{"formula": "Gd2CaO4", "sg": "Pnma", "xc": "r²SCAN", "electron mass (along b) [m_e]": 1.1, "electron mass (along c) [m_e]": 1.2, "electron mass (along a) [m_e]": 1.5}
{"formula": "C14H17F2NO4", "sg": "P-1", "xc": "r2SCAN+rVV10", "electron mass (along a) [m_e]": 8.3}
{"formula": "C13H10O4S2", "sg": "P21/m", "xc": "r2SCAN+rVV10", "electron mass (at 5° from c) [m_e]": 1.8, "electron mass (at 5° from the normal to the bc plane) [m_e]": 2.8, "electron mass (along b) [m_e]": 9.4}
{"formula": "LaYSe3", "sg": "Pmmn", "xc": "r2SCAN+rVV10", "electron mass (along b) [m_e]": 0.34, "electron mass (along a) [m_e]": 0.35, "electron mass (along c) [m_e]": 0.76}
{"formula": "Ag3P2O8", "sg": "P1", "xc": "r²SCAN", "electron mass (at 15° from a) [m_e]": 1.4, "electron mass (at 10° from the normal to the ab plane) [m_e]": 2.9, "electron mass (at 10° from b) [m_e]": 6.5}
{"formula": "Ga4SrS7", "sg": "Pmn21", "xc": "r²SCAN", "electron mass (along a) [m_e]": 0.24, "electron mass (along c) [m_e]": 1.1, "electron mass (along b) [m_e]": 3.1}
{"formula": "Bi5O7F", "sg": "P-1", "xc": "r2SCAN+rVV10", "electron mass (at 29° from [11−1]) [m_e]": 0.86, "electron mass (at 35° from [1−11]) [m_e]": 0.97, "electron mass (at 4° from [1−1−1]) [m_e]": 1.6}
{"formula": "PuPbLiCl6", "sg": "P-31c", "xc": "r2SCAN+rVV10", "electron mass (in the ab plane) [m_e]": 33, "electron mass (along c) [m_e]": 43}
{"formula": "Ga2NaRbH8", "sg": "R-3", "xc": "r²SCAN", "electron mass (in the ab plane) [m_e]": 0.59, "electron mass (along c) [m_e]": 0.95}
{"formula": "Sn2NbCl8", "sg": "C2/m", "xc": "r2SCAN+rVV10", "electron mass (at 19° from [10−1]) [m_e]": 2.2, "electron mass (at 19° from [101]) [m_e]": 3.6, "electron mass (along b) [m_e]": 5.3}
{"formula": "Ac2FeIrO8", "sg": "P-1", "xc": "r2SCAN+U", "electron mass (along c) [m_e]": 1.0, "electron mass (at 19° from [110]) [m_e]": 18, "electron mass (at 5° from [1−10]) [m_e]": 39}
{"formula": "LiAcBe2H8", "sg": "P-3", "xc": "r²SCAN", "electron mass (in the ab plane) [m_e]": 1.0, "electron mass (along c) [m_e]": 2.3}
{"formula": "InLiBr4", "sg": "P-42c", "xc": "r2SCAN+rVV10", "electron mass (in the ab plane) [m_e]": 0.48, "electron mass (along c) [m_e]": 0.63}
{"formula": "EuRb3Si2O7", "sg": "P63/mmc", "xc": "r²SCAN", "electron mass (in the ab plane) [m_e]": 8.2, "electron mass (along c) [m_e]": 14}
{"formula": "SrK2P4O12", "sg": "I-4", "xc": "r²SCAN", "electron mass (in the ab plane) [m_e]": 0.53, "electron mass (along c) [m_e]": 0.57}
{"formula": "Ni3Ta2Cs3S8", "sg": "C2", "xc": "r2SCAN+rVV10", "electron mass (along b) [m_e]": 3.9, "electron mass (at 11° from the normal to the bc plane) [m_e]": 17}
{"formula": "CuFeAsO6", "sg": "C2/c", "xc": "r2SCAN+U", "electron mass (at 21° from [101]) [m_e]": 1.9, "electron mass (along b) [m_e]": 2.1, "electron mass (at 11° from [10−1]) [m_e]": 4.7}
{"formula": "NiCaBaF6", "sg": "P-31c", "xc": "r2SCAN+U", "electron mass (in the ab plane) [m_e]": 34, "electron mass (along c) [m_e]": 31}
{"formula": "C6H6NNaO3S", "sg": "P21/c", "xc": "r2SCAN+rVV10", "electron mass (along c) [m_e]": 1.6, "electron mass (along b) [m_e]": 9.6, "electron mass (normal to the bc plane) [m_e]": 24}
{"formula": "Ga2MnI8", "sg": "C2/m", "xc": "r2SCAN+U+rVV10", "electron mass (along a) [m_e]": 0.39, "electron mass (along b) [m_e]": 0.54, "electron mass (along c) [m_e]": 2.2}
{"formula": "NpY3Ca2N6", "sg": "C2/m", "xc": "r²SCAN", "electron mass (along b) [m_e]": 0.38, "electron mass (at 10° from [101]) [m_e]": 0.39, "electron mass (at 10° from [10−1]) [m_e]": 1.6}
{"formula": "FeBaLi3N3", "sg": "R-3", "xc": "r²SCAN", "electron mass (in the ab plane) [m_e]": 2.4}
{"formula": "BaSeS2", "sg": "C2/c", "xc": "r2SCAN+rVV10", "electron mass (at 17° from [10−1]) [m_e]": 0.23, "electron mass (along b) [m_e]": 0.60, "electron mass (at 13° from [101]) [m_e]": 1.1}
{"formula": "Ba2BeAs2", "sg": "Ibam", "xc": "r2SCAN+rVV10", "electron mass (along c) [m_e]": 0.18, "electron mass (along a) [m_e]": 0.75, "electron mass (along b) [m_e]": 1.0}
{"formula": "CdMg3O4", "sg": "Pmn21", "xc": "r²SCAN", "electron mass (along a) [m_e]": 0.34, "electron mass (along c) [m_e]": 0.34, "electron mass (along b) [m_e]": 0.36}
{"formula": "C7H3N2O6Rb", "sg": "C2/c", "xc": "r2SCAN+rVV10", "electron mass (at 6° from the normal to the ab plane) [m_e]": 1.7, "electron mass (at 6° from a) [m_e]": 4.8, "electron mass (along b) [m_e]": 11}
{"formula": "bismuth sulphate", "sg": "P21/c", "xc": "r²SCAN", "electron mass (at 2° from [10−1]) [m_e]": 1.4, "electron mass (along b) [m_e]": 2.5, "electron mass (at 23° from the normal to the bc plane) [m_e]": 3.8}
{"formula": "VRh2Na3S6", "sg": "C2/m", "xc": "r²SCAN", "electron mass (normal to the ab plane) [m_e]": 2.2, "electron mass (along b) [m_e]": 4.0, "electron mass (along a) [m_e]": 4.5}
{"formula": "alpha-Sb5O7I", "xc": "r2SCAN+rVV10", "electron mass (at 29° from the normal to the bc plane) [m_e]": 0.87, "electron mass (at 10° from [10−1]) [m_e]": 1.3, "electron mass (along b) [m_e]": 5.6}
{"formula": "Bi2PrO4Br", "sg": "P4/mmm", "xc": "r²SCAN", "electron mass (in the ab plane) [m_e]": 0.23, "electron mass (along c) [m_e]": 0.58}
{"formula": "NH4LuCl4", "sg": "C2/c", "xc": "r2SCAN+rVV10", "electron mass (along b) [m_e]": 3.6, "electron mass (at 3° from [10−1]) [m_e]": 5.7, "electron mass (at 21° from [101]) [m_e]": 15}
{"formula": "C13H9Cl2NO3S", "sg": "P-1", "xc": "r2SCAN+rVV10", "electron mass (at 24° from a) [m_e]": 6.0, "electron mass (at 4° from [1−10]) [m_e]": 16}